DFT results

an O vacancy near the interface of monoclinic HfO2(001) on amorphous SiO2, 2.5 Å into the monoclinic HfO2 from interface 1
functional: HSE06
remark: one site in one model; a metastable level; this method missed its lab check
transition level above valence band of monoclinic HfO2 (+2/+1): 3.60 eV
transition level above valence band of monoclinic HfO2 (+1/0): 3.46 eV